Computed values

Q: What does LAK on r2SCAN geometries give for an O atom (bonded to 3 In and 1 Zn; 3.64 Å from the defect) at an O vacancy with one H 4.2 Å away (charge +1; as H on metal; the missing O was bonded to 3 In and 1 Zn; the metals nearest to the vacant site are In at 2.0 Å, In at 2.3 Å, In at 2.5 Å, Zn at 2.6 Å and Zn at 2.6 Å) in amorphous In-Zn mixed oxide with a molar In-to-Zn ratio of 1:1 (remark: such values missed their lab check; a learned potential made the glass)?
A: The electric quadrupole coupling constant C_Q of the O-17 nucleus is 1.83 MHz.